GaNaFr2F6 in R-3m; r²SCAN; energy separation ΔE to the next valence band 0.00 eV
Rb2PbSe2O6 in R-3m; r²SCAN; energy separation ΔE to the next valence band 0.56 eV